Compound & Method & Remark & Result \\
\hline
marcasite-type NiSb₂ (101) on a rhombohedral CuInO₂ (011̄2) substrate & r2SCAN+rVV10 with HSE06 band edges & this method failed a lab check: a barrier's change between two metals on one substrate & Schottky barrier height for electrons 0.59 eV; Schottky barrier height for holes 1.10 eV \\
interface between Ni₃Pt and amorphous HfO₂ & r²SCAN & a learned potential made the glass; this method failed a lab check: effective work function on HfO₂ & Φ_m,eff 4.544 eV \\
Pnma Cr3C2(100) on I4mm Pb2ZrTiO6(110) [perovskite (100)] & r2SCAN+rVV10 & this method failed a lab check: work of separation & work per unit area to separate the interface into two free surfaces 2.66 J/m^2 \\
1L-PtSSe/1L-WTeS & HSE06 with r2SCAN's spin-orbit shift & - & calculated E_g(WTeS) 1.649 eV; calculated E_g(PtSSe) 2.111 eV \\